Simulation summary

At the BSE on r2SCAN level, α-nitrogen trifluoride shows a F K-edge linear dichroism of 7.23 Mb and a Bethe-Salpeter exciton binding energy E_b of the first F 1s absorption peak of 8.6 eV.